DFT results

formula; symmetry; method; bulk modulus [GPa]
Al2NP; P3m1; PBEsol; 117
ScRu3C; Pm-3m; PBE; 239
NbCoSi2; P4/mmm; PET-OMat-S (machine-learned potential); 175
CuAu-I-type Ga2AsSb; -; LDA; 62
BAlAs2; P-4m2; PBE; 89
CoCuSi2; Pmc21; MACE-MPA-0 (machine-learned potential); 141
ZrMoN2; P-3m1; SevenNet-l3i5 (machine-learned potential); 331
InAlSb2; P3m1; r2SCAN; 49